[rev-vdW-DF2] hexagonal WCrTe4 [P-6m2, hexagonal], +2.4% biaxial strain parallel to (0001), zero out-of-plane strain: average nearest-neighbour interatomic distance = 2.733 Å, smallest first-neighbour distance of tungsten = 2.763 Å, first-shell W bond distance (max.) = 2.763 Å
[DFT (PBE)] cubic perovskite silver tantalate, (001) biaxial strain, ε = -1% (remark: doubtful): reciprocal of the direction-averaged inverse hole effective mass = 1.587 m0
[MACE-MPA-0 (machine-learned potential)] YLuAl2O6 [R3]: cell volume per atom = 10.3 A^3/atom
[GFN1-xTB (tight binding)] rhombohedral GaAlPAs [R3m, rhombohedral], (11-20) biaxial strain, ε = +0.5%: strain energy = 0.458 meV atom⁻¹, mean biaxial stress (tension positive) = 0.632 GPa
[DFT (PBE)] rhombohedral MgCdSiGeO6 [R3, rhombohedral] (remark: doubtful): reciprocal of the direction-averaged inverse hole effective mass = 2.581 m0
[WC] tetragonal CaBi2Pb [P4/mmm, tetragonal] (remark: doubtful): mean Fermi speed = 6.820 10⁵ m/s
[r2SCAN meta-GGA] SrAl2ZrO6 [R32], on the lattice of BaAl2ZrO6: calculated energy gap = 3.92 eV
[PET-OMat-S (machine-learned potential)] L12 TaIr3 [Pm-3m] (remark: without LO-TO splitting): highest-frequency Γ mode without LO–TO splitting = 169 cm⁻¹